Calculated properties

Mn3Hf2N5 [R-3m, No. 166]; r2SCAN; shear modulus: 80 GPa; Young's modulus: 211 GPa